First-principles data

With r²SCAN, we obtain for an O atom (bonded to 1 In and 2 Ga; 3.23 Å from the defect) at an O vacancy with one H 2.8 Å away (charge -1; as H on metal; the missing O was bonded to 4 In; the metals nearest to the vacant site are In at 1.7 Å, In at 2.0 Å, In at 2.2 Å, In at 2.4 Å and Ga at 3.4 Å) in amorphous In-Ga-Zn oxide (In:Ga:Zn = 3:2:1) (remark: not checked against measurements; a learned potential made the glass; it may ionize in a larger cell; metals trap two of the electrons, and in HSE06 such forms are almost never as stable as charge +1; without the cell's charged background, about 0.2 eV higher per unit of positive charge; with the core hole its sign may differ) an initial-state O 1s binding-energy shift (relative to its element's mean in the defect-free film) of 0.21 eV and an initial-state O 1s binding-energy shift (relative to the same atom without the defect) of -0.29 eV. With r²SCAN, we obtain for an O atom (bonded to 2 Ga and 2 Zn; 3.57 Å from the defect) at an O vacancy (charge 0; the missing O was bonded to 2 Ga and 2 Zn; nearest metals Zn at 2.1 Å, Ga at 2.2 Å, Ga at 2.2 Å, Zn at 2.3 Å and Ga at 3.5 Å) in amorphous Ga-Zn mixed oxide with a molar Ga-to-Zn ratio of 2:1 (remark: not checked against measurements; a learned potential made the glass; with the core hole its sign may differ) an initial-state O 1s binding-energy shift (relative to its element's mean in the defect-free film) of 0.17 eV and an initial-state O 1s binding-energy shift (relative to the same atom without the defect) of 0.11 eV. Calculations on an O atom (bonded to 2 Ga; to 3 Ga without the defect; 3.03 Å from the defect) at interstitial H (charge +1; as a hydroxyl; nearest metals Ga at 2.4 Å, Ga at 2.5 Å, Ga at 2.9 Å, Ga at 3.0 Å and Ga at 3.0 Å) in amorphous Ga-Zn mixed oxide with a molar Ga-to-Zn ratio of 5:1 with r²SCAN (remark: not checked against measurements; a learned potential made the glass; without the cell's charged background, about 0.2 eV higher per unit of positive charge; with the core hole its sign may differ) yield an initial-state O 1s binding-energy shift (relative to its element's mean in the defect-free film) of -0.83 eV and an initial-state O 1s binding-energy shift (relative to the same atom without the defect) of -0.78 eV. Calculations on an O atom (bonded to 1 Ga and 2 Zn; 2.90 Å from the defect) at an O vacancy (charge 0; the missing O was bonded to 1 Ga and 2 Zn; nearest metals Ga at 1.5 Å, Zn at 1.8 Å, Zn at 2.1 Å, Ga at 2.8 Å and Ga at 3.3 Å) in amorphous Ga-Zn mixed oxide with a molar Ga-to-Zn ratio of 1:1 with r²SCAN (remark: not checked against measurements; a learned potential made the glass; with the core hole its sign may differ) yield an initial-state O 1s binding-energy shift (relative to its element's mean in the defect-free film) of -0.07 eV and an initial-state O 1s binding-energy shift (relative to the same atom without the defect) of 0.08 eV. With r²SCAN, we obtain for an O atom (bonded to 3 Ga; 3.58 Å from the defect) at an O vacancy holding one H (charge +1; as H on metal; the missing O was bonded to 3 Ga; nearest metals Ga at 1.9 Å, Ga at 2.2 Å, Ga at 2.5 Å, Ga at 3.4 Å and Ga at 3.4 Å) in amorphous In-Ga oxide (In:Ga = 1:5) (remark: not checked against measurements; a learned potential made the glass; includes a lasting rearrangement of the glass; without the cell's charged background, about 0.2 eV higher per unit of positive charge; with the core hole its sign may differ) an initial-state O 1s binding-energy shift (relative to its element's mean in the defect-free film) of 0.11 eV and an initial-state O 1s binding-energy shift (relative to the same atom without the defect) of 0.30 eV. With r²SCAN, we obtain for an O atom (bonded to 4 In; to 3 In without the defect; 3.20 Å from the defect) at an O vacancy (charge +2; the missing O was bonded to 2 In and 1 Ga; nearest metals In at 1.9 Å, In at 2.3 Å, Ga at 2.6 Å, Ga at 3.1 Å and In at 3.2 Å) in amorphous In-Ga mixed oxide with a molar In-to-Ga ratio of 1:1 (remark: not checked against measurements; a learned potential made the glass; without the cell's charged background, about 0.2 eV higher per unit of positive charge; with the core hole its sign may differ) an initial-state O 1s binding-energy shift (relative to its element's mean in the defect-free film) of 0.11 eV and an initial-state O 1s binding-energy shift (relative to the same atom without the defect) of 0.40 eV. With r²SCAN, we obtain for an O atom (bonded to 4 In; 3.42 Å from the defect) at interstitial H (charge -1; as a hydroxyl; nearest metals In at 2.4 Å, In at 2.7 Å, In at 2.7 Å, In at 2.8 Å and Zn at 2.8 Å) in amorphous In-Zn oxide (In:Zn = 2:1) (remark: not checked against measurements; a learned potential made the glass; the structure isn't a minimum in HSE06; it may ionize in a larger cell; metals trap two of the electrons, and in HSE06 such forms are almost never as stable as charge +1; without the cell's charged background, about 0.2 eV higher per unit of positive charge; with the core hole its sign may differ) an initial-state O 1s binding-energy shift (relative to its element's mean in the defect-free film) of -0.65 eV and an initial-state O 1s binding-energy shift (relative to the same atom without the defect) of -0.06 eV. With r²SCAN, we obtain for an O atom (bonded to 1 Ga and 3 Zn; 3.12 Å from the defect) at an O vacancy (charge +2; the missing O was bonded to 4 Zn; nearest metals Zn at 2.1 Å, Zn at 2.4 Å, Zn at 2.6 Å, Zn at 3.0 Å and Ga at 3.2 Å) in amorphous Ga-Zn mixed oxide with a molar Ga-to-Zn ratio of 1:5 (remark: not checked against measurements; a learned potential made the glass; includes a lasting rearrangement of the glass; without the cell's charged background, about 0.2 eV higher per unit of positive charge; with the core hole its sign may differ) an initial-state O 1s binding-energy shift (relative to its element's mean in the defect-free film) of 0.51 eV and an initial-state O 1s binding-energy shift (relative to the same atom without the defect) of 0.16 eV. Calculations on an O atom (bonded to 3 Ga; 3.42 Å from the defect) at interstitial H (charge -1; as a hydroxyl; nearest metals Ga at 2.5 Å, In at 2.7 Å, Ga at 3.1 Å, In at 3.2 Å and Ga at 3.2 Å) in amorphous In-Ga oxide (In:Ga = 1:2) with r²SCAN (remark: not checked against measurements; a learned potential made the glass; the structure isn't a minimum in HSE06; metals trap two of the electrons, and in HSE06 such forms are almost never as stable as charge +1; includes a lasting rearrangement of the glass; without the cell's charged background, about 0.2 eV higher per unit of positive charge; with the core hole its sign may differ) yield an initial-state O 1s binding-energy shift (relative to its element's mean in the defect-free film) of -0.11 eV and an initial-state O 1s binding-energy shift (relative to the same atom without the defect) of 0.07 eV. Calculations on an O atom (bonded to 1 In, 1 Ga and 1 Zn; to 1 In, 2 Ga and 1 Zn without the defect; 1.82 Å from the defect) at interstitial H (charge +1; as a hydroxyl; nearest metals Ga at 2.3 Å, Ga at 2.6 Å, In at 2.8 Å, Zn at 2.9 Å and In at 3.0 Å) in amorphous phase of InGaZnO4 (3 K/ps quench) with r²SCAN (remark: not checked against measurements; a learned potential made the glass; includes a lasting rearrangement of the glass; without the cell's charged background, about 0.2 eV higher per unit of positive charge; with the core hole its sign may differ) yield an initial-state O 1s binding-energy shift (relative to its element's mean in the defect-free film) of -0.63 eV and an initial-state O 1s binding-energy shift (relative to the same atom without the defect) of -0.75 eV. With r²SCAN, we obtain for an O atom (of a hydroxyl; neighbours Zn at 2.01 Å (which has 3 O), In at 2.12 Å (5 O), In at 2.62 Å (7 O); H at 0.993 Å; 0.99 Å from the defect) at an O vacancy holding two H (charge +2; as one H on metal and a hydroxyl; the missing O was bonded to 1 In and 3 Zn; nearest metals Zn at 1.9 Å, Zn at 2.0 Å, In at 2.2 Å, Zn at 2.2 Å and Zn at 2.8 Å) in amorphous In-Zn mixed oxide with a molar In-to-Zn ratio of 1:2 (remark: not checked against measurements; a learned potential made the glass; without the cell's charged background, about 0.2 eV higher per unit of positive charge; with the core hole its sign may differ) an initial-state O 1s binding-energy shift (relative to its element's mean in the defect-free film) of 0.66 eV and an initial-state O 1s binding-energy shift (relative to the same atom without the defect) of 0.56 eV. Calculations on an O atom (bonded to 1 In, 2 Ga and 1 Zn; 2.94 Å from the defect) at interstitial H (charge +1; as a hydroxyl; nearest metals Ga at 2.4 Å, Ga at 2.4 Å, Zn at 2.4 Å, Ga at 2.8 Å and Zn at 3.1 Å) in amorphous phase of In-Ga-Zn-O with 1:4:1 cation stoichiometry with r²SCAN (remark: not checked against measurements; a learned potential made the glass; without the cell's charged background, about 0.2 eV higher per unit of positive charge; with the core hole its sign may differ) yield an initial-state O 1s binding-energy shift (relative to its element's mean in the defect-free film) of 0.23 eV and an initial-state O 1s binding-energy shift (relative to the same atom without the defect) of 0.27 eV. With r²SCAN, we obtain for an O atom (bonded to 3 Ga; 2.91 Å from the defect) at an O vacancy holding two H (charge +2; as one H on metal and a hydroxyl; the missing O was bonded to 3 Ga; nearest metals Ga at 1.7 Å, Ga at 2.1 Å, Ga at 2.9 Å, Ga at 3.3 Å and Ga at 3.4 Å) in amorphous form of Ga2O3 (remark: not checked against measurements; a learned potential made the glass; without the cell's charged background, about 0.2 eV higher per unit of positive charge; with the core hole its sign may differ) an initial-state O 1s binding-energy shift (relative to its element's mean in the defect-free film) of 0.37 eV and an initial-state O 1s binding-energy shift (relative to the same atom without the defect) of 0.18 eV.